First-principles data

DFT-PBE gives monoclinic Ta2Nb4AsP5 (space group No. 8) (+0.5% uniaxial strain along [001]) a unit cell dimension a of 11.94 angstrom, a lattice parameter b of 3.346 angstrom, a c of 10.18 angstrom, a volumetric mass density of 8.205 g/cm³, a mean distance to the closest neighbouring atom of 2.546 angstrom and a shortest P–neighbor distance in the first coordination shell of 2.533 angstrom.
DFT-PBEsol predicts that a sheet of FeCrO4 has a unit cell dimension a of 2.818 angstrom, a lattice parameter b of 4.925 angstrom, a mean distance to the closest neighbouring atom of 1.881 angstrom, a distance between the outermost atomic planes of 1.899 angstrom, a shortest Fe–neighbor distance in the first coordination shell of 1.875 angstrom and a d_max from Fe to its first coordination shell of 1.895 angstrom.
DFT-PBEsol predicts that monoclinic LaLuTa2O8 (space group No. 5) (-2.4% biaxial strain in the (100) plane) has a unit cell dimension a of 7.005 angstrom, a lattice parameter b of 10.80 angstrom, a c of 4.954 angstrom, a volumetric mass density of 9.064 g/cm³, a mean distance to the closest neighbouring atom of 1.971 angstrom and a shortest O–neighbor distance in the first coordination shell of 1.863 angstrom.
DFT-PBEsol predicts that Ga3AlO6 (space group Cm) (+3.6% uniaxial strain along [100]) has a unit cell dimension a of 12.59 angstrom, a lattice parameter b of 2.978 angstrom, a c of 5.709 angstrom, a volumetric mass density of 5.314 g/cm³, a mean distance to the closest neighbouring atom of 1.862 angstrom and a shortest Ga–neighbor distance in the first coordination shell of 1.835 angstrom.
r²SCAN+D3(BJ) predicts that trigonal Ge4Si5C3 (space group No. 156) (at 2 GPa) has a unit cell dimension a of 3.612 angstrom, a c of 17.50 angstrom, a volumetric mass density of 3.922 g/cm³, a mean distance to the closest neighbouring atom of 2.079 angstrom, a shortest Ge–neighbor distance in the first coordination shell of 1.984 angstrom and a d_max from Ge to its first coordination shell of 2.390 angstrom.
DFT-PBEsol gives trigonal Ge3Si (space group No. 164) a unit cell dimension a of 3.967 angstrom, a c of 12.99 angstrom, a volumetric mass density of 4.612 g/cm³ and a mean distance to the closest neighbouring atom of 2.411 angstrom.
DFT-PBEsol predicts that rock-salt ZrN (space group Fm-3m) has a unit cell dimension a of 4.552 angstrom, a volumetric mass density of 7.410 g/cm³ and a mean distance to the closest neighbouring atom of 2.276 angstrom. Experiment gives it a = 4.567 Å (NaCl type) and a density of 7.09 g/cm³ (fcc).
PBE+U gives orthorhombic CoIO4 (space group No. 62) a unit cell dimension a of 10.72 angstrom, a lattice parameter b of 5.942 angstrom and a c of 5.350 angstrom.
DFT-PBEsol predicts that 18H-SiC (-2% biaxial strain in the (11-20) plane) has a unit cell dimension a of 3.040 angstrom, a c of 44.45 angstrom, a volumetric mass density of 3.322 g/cm³, a mean distance to the closest neighbouring atom of 1.860 angstrom, a shortest Si–neighbor distance in the first coordination shell of 1.859 angstrom and a d_max from Si to its first coordination shell of 1.875 angstrom. In the lab, unstrained SiC (phase not stated) shows a density of 3200 kg/m³ (filament). In the lab, unstrained SiC (α, 19-layer, P3m1) shows a = 3.073, c = 47.75 Å.
DFT-PBEsol gives orthorhombic Mn5FeSn2 (space group No. 38) (-1% uniaxial strain along [010]) a unit cell dimension a of 4.228 angstrom, a lattice parameter b of 5.315 angstrom, a c of 9.325 angstrom, a volumetric mass density of 9.002 g/cm³, a mean distance to the closest neighbouring atom of 2.474 angstrom and a shortest Sn–neighbor distance in the first coordination shell of 2.662 angstrom.
DFT (r2SCAN) gives cubic Cs2TeBrF6 (space group No. 225) a unit cell dimension a of 9.958 angstrom, a volumetric mass density of 3.951 g/cm³ and a mean distance to the closest neighbouring atom of 2.412 angstrom.
DFT-PBE gives orthorhombic ZrCr3N4 (space group No. 65) (at 9 GPa) a unit cell dimension a of 5.918 angstrom, a lattice parameter b of 8.450 angstrom, a c of 3.041 angstrom, a volumetric mass density of 6.623 g/cm³, a mean distance to the closest neighbouring atom of 2.076 angstrom and a shortest N–neighbor distance in the first coordination shell of 2.027 angstrom.
DFT-PBE gives tetragonal La2NiS4 (space group No. 139) (-1% uniaxial strain along [001]) a unit cell dimension a of 4.708 angstrom, a c of 14.58 angstrom, a volumetric mass density of 4.776 g/cm³, a mean distance to the closest neighbouring atom of 2.624 angstrom, a shortest Ni–neighbor distance in the first coordination shell of 2.354 angstrom and a d_max from Ni to its first coordination shell of 2.354 angstrom.
DFT-PBEsol predicts that CsCl-type RhAl has a unit cell dimension a of 2.972 angstrom, a volumetric mass density of 8.215 g/cm³, a mean distance to the closest neighbouring atom of 2.574 angstrom, a shortest Rh–neighbor distance in the first coordination shell of 2.574 angstrom and a d_max from Rh to its first coordination shell of 2.574 angstrom. Measurements on it find a = 2.981 Å (B2) and a density of 8.1 g/cm³ (X-ray).
DFT-PBEsol predicts that rhombohedral MnFeTi2O6 (space group No. 146) (remark: not the ground state) has a unit cell dimension a of 5.094 angstrom, a c of 13.78 angstrom, a volumetric mass density of 4.866 g/cm³ and a mean distance to the closest neighbouring atom of 1.915 angstrom.
PBE+U predicts that cubic CsMn2F6 (space group No. 227) has a unit cell dimension a of 10.77 angstrom.
DFT-PBE predicts that tetragonal LiTlSnSb2 (space group No. 115) has a unit cell dimension a of 4.673 angstrom, a c of 8.167 angstrom, a volumetric mass density of 5.339 g/cm³ and a mean distance to the closest neighbouring atom of 2.999 angstrom.
PBE+D3(BJ) gives BaSnF4 (space group P4/nmm) (-2.4% biaxial strain in the (001) plane) a unit cell dimension a of 4.290 angstrom, a c of 11.21 angstrom, a volumetric mass density of 5.346 g/cm³, a mean distance to the closest neighbouring atom of 2.338 angstrom, a shortest Sn–neighbor distance in the first coordination shell of 2.125 angstrom and a d_max from Sn to its first coordination shell of 2.250 angstrom. Experiment gives unstrained BaSnF4 (tetragonal, P4/nmm) a = 4.36, c = 11.409 Å (powder, precipitated and leached in water, crystallites about 7 by 21 nm, X-ray diffraction) and a density of 5.15 g/cm³ (X-ray density).
DFT-PBEsol predicts that rhombohedral BiFeO3 (space group No. 161) (+1.5% biaxial strain in the (0001) plane) has a unit cell dimension a of 5.628 angstrom, a c of 13.47 angstrom, a volumetric mass density of 8.439 g/cm³, a mean distance to the closest neighbouring atom of 2.019 angstrom, a shortest Bi–neighbor distance in the first coordination shell of 2.302 angstrom and a d_max from Bi to its first coordination shell of 2.470 angstrom. Measurements on unstrained BiFeO3 (R3c) find a density of 8.4 g/cm³. Measurements on unstrained BiFeO3 (trigonal, R3c) find a = 5.588, c = 13.867 Å.
DFT-PBE predicts that 2H-ScCuO2 (space group No. 194) has a unit cell dimension a of 3.249 angstrom, a c of 11.46 angstrom, a volumetric mass density of 4.452 g/cm³, a mean distance to the closest neighbouring atom of 1.917 angstrom, a shortest Sc–neighbor distance in the first coordination shell of 2.136 angstrom and a d_max from Sc to its first coordination shell of 2.136 angstrom. In the lab, it shows a = 3.223, c = 11.413 Å (delafossite, 2H).
rev-vdW-DF2 gives trigonal Mo2SeS3 (space group No. 156) a unit cell dimension a of 3.200 angstrom, a c of 12.49 angstrom, a volumetric mass density of 5.502 g/cm³, a mean distance to the closest neighbouring atom of 2.432 angstrom, a shortest Mo–neighbor distance in the first coordination shell of 2.408 angstrom and a d_max from Mo to its first coordination shell of 2.528 angstrom.
PBE+U gives Rb2MnFeF8 (space group P21/c) a unit cell dimension a of 6.248 angstrom, a lattice parameter b of 7.870 angstrom, a c of 7.838 angstrom and a conventional unit cell angle β of 90.70 deg.
DFT (r2SCAN) predicts that rhombohedral MgZn4S5 (space group No. 160) (-3.6% uniaxial strain along [11-20]) has a unit cell dimension a of 3.850 angstrom, a c of 47.54 angstrom, a volumetric mass density of 3.740 g/cm³, a mean distance to the closest neighbouring atom of 2.333 angstrom, a shortest Zn–neighbor distance in the first coordination shell of 2.325 angstrom and a d_max from Zn to its first coordination shell of 2.346 angstrom.
DFT-PBEsol gives cubic Pb2ZrNbO6 (space group No. 225) a unit cell dimension a of 8.182 angstrom, a volumetric mass density of 8.423 g/cm³, a mean distance to the closest neighbouring atom of 2.189 angstrom, a shortest Zr–neighbor distance in the first coordination shell of 2.089 angstrom and a d_max from Zr to its first coordination shell of 2.089 angstrom.
DFT (r2SCAN) gives monoclinic Ge2Sn3SiN8 (space group No. 6) (+0.75% biaxial strain in the (100) plane) a unit cell dimension a of 8.338 angstrom, a lattice parameter b of 3.240 angstrom, a c of 8.499 angstrom, a volumetric mass density of 5.354 g/cm³, a mean distance to the closest neighbouring atom of 1.865 angstrom and a shortest N–neighbor distance in the first coordination shell of 1.730 angstrom.
DFT-PBEsol predicts that tetragonal In2PAs (space group No. 115) has a unit cell dimension a of 4.223 angstrom, a c of 5.969 angstrom, a volumetric mass density of 5.233 g/cm³, a mean distance to the closest neighbouring atom of 2.572 angstrom, a shortest In–neighbor distance in the first coordination shell of 2.558 angstrom and a d_max from In to its first coordination shell of 2.615 angstrom.
DFT-PBEsol predicts that hexagonal GdYTe2 (space group No. 187) (+1.2% biaxial strain in the (11-20) plane) has a unit cell dimension a of 4.087 angstrom, a c of 8.153 angstrom, a volumetric mass density of 7.137 g/cm³, a mean distance to the closest neighbouring atom of 3.097 angstrom, a shortest Te–neighbor distance in the first coordination shell of 3.089 angstrom and a d_max from Te to its first coordination shell of 3.131 angstrom.
DFT-PBEsol predicts that HfNbC2 (space group P4/mmm) (+1.5% biaxial strain in the (001) plane) has a unit cell dimension a of 3.249 angstrom, a c of 4.492 angstrom, a volumetric mass density of 10.35 g/cm³, a mean distance to the closest neighbouring atom of 2.246 angstrom, a shortest Hf–neighbor distance in the first coordination shell of 2.246 angstrom and a d_max from Hf to its first coordination shell of 2.297 angstrom.
DFT-PBEsol gives TiPt7Si5Ge3 (space group Pm) a unit cell dimension a of 6.064 angstrom, a lattice parameter b of 3.638 angstrom, a c of 11.23 angstrom, a volumetric mass density of 11.88 g/cm³, a mean distance to the closest neighbouring atom of 2.461 angstrom and a conventional unit cell angle β of 90.01 deg.
DFT-PBEsol predicts that monoclinic Pb6S5Se (space group No. 12) (-1.5% biaxial strain in the (100) plane) has a unit cell dimension a of 13.40 angstrom, a lattice parameter b of 5.847 angstrom, a c of 8.273 angstrom, a volumetric mass density of 7.988 g/cm³, a mean distance to the closest neighbouring atom of 2.924 angstrom and a shortest S–neighbor distance in the first coordination shell of 2.924 angstrom.
DFT-PBE predicts that tetragonal Ba2SnTiO6 (space group No. 123) has a unit cell dimension a of 5.803 angstrom, a c of 4.126 angstrom, a volumetric mass density of 6.421 g/cm³ and a mean distance to the closest neighbouring atom of 2.197 angstrom.
DFT-PBEsol gives monoclinic BaSrTi2O6 (space group No. 8) a unit cell dimension a of 5.592 angstrom, a lattice parameter b of 5.584 angstrom, a c of 7.893 angstrom, a volumetric mass density of 5.615 g/cm³, a mean distance to the closest neighbouring atom of 2.058 angstrom and a conventional unit cell angle β of 90.13 deg.